Simulation summary

ordered Ga0.5Al0.5BSb2 [Pmm2, no. 25], biaxially strained by +3% in the (001) plane, cell otherwise fixed
functional: optPBE-vdW
lowest optical phonon at the zone centre (negative if imaginary): 62.99 cm⁻¹

rock-salt PbSe [Fm-3m], -1.2% uniaxial strain along [111]
functional: HSE06
lowest optical phonon at the zone centre (negative if imaginary): 26.84 cm⁻¹

PbZn4Se3Te2 [R3m, no. 160]
functional: HISS
calculated band gap: 0.48 eV

In2NAs [P-4m2, no. 115], biaxially strained by -2.4% in the (001) plane, cell otherwise fixed
functional: PET-OMAD-S (machine-learned potential)
energy relative to the unstrained cell: 14.52 meV/atom
mean in-plane stress, positive in tension: -4.696 GPa

Rb4I3BrF4 [Amm2, no. 38], uniaxial [001] strain of +1%
functional: r2SCAN
remark: without LO-TO splitting
top optical phonon: 258 cm-1

Ta3W5 [Pmm2, no. 25]
functional: PBEsol
energy of formation: 0.04 eV/atom

HfMnCuRh [F-43m, no. 216], fixed HfMnIrRh cell
functional: PBEsol+DMFT
largest lasting moment of a d shell in the paramagnet: 3.765 μB
largest instantaneous moment of a d shell: 3.879 μB

TiV2Au [F-43m, no. 216]
functional: PBEsol
elastic constant C44: 43.13 GPa
Drude plasma energy (mean over directions): 3.728 eV
resistivity times mean free path, ρλ (mean over directions): 8.912 10⁻¹⁶ Ω m²
Poisson's ratio (Hill average): 0.391
longitudinal speed of sound in a polycrystal: 4.934 km/s
transverse speed of sound in a polycrystal: 2.085 km/s